First-principles data

compound	symmetry	case	functional	remark	log₁₀ cv for 50% Ar trapping at 100 °C (cv in vacancies per host atom)	log₁₀ cv for 50% Ar trapping at 400 °C (cv in vacancies per host atom)	log₁₀ cv for 50% Ar trapping at 800 °C (cv in vacancies per host atom)
Co	Fm-3m	Ar trapped at a vacancy, ferromagnetic	PBEsol on rescaled RPBE geometries	not checked against measurements; the small cell strains the interstitial, raising its energy	-71.7	-40.1	-25.3
zirconium disilicide	Cmcm	Ar bound to the Si vacancy, the lowest of the inequivalent Si sites	RPBE on rescaled r²SCAN geometries	not checked against measurements; includes the vacancy's move to another kind of site	-49.0	-27.3	-17.3
RhAl	Pm-3m	Ar trapped at a vacancy of Al	PBEsol on rescaled r²SCAN geometries	not checked against measurements; the small cell strains the interstitial, raising its energy	-93.5	-51.6	-32.2